{"compound": "ScInGeSiO7", "space_group": "P1", "method": "TPSS", "remark": "doubtful: it includes the strain energy of another functional's geometry", "mixing energy relative to In2GeSiO7 and Sc2GeSiO7 in the Cm structure [meV/atom]": 1.808}
{"compound": "ordered Na1.5Li0.5O", "space_group": "Pn-3m", "method": "DFT (PBE)", "electron band mass [m_e]": 0.38}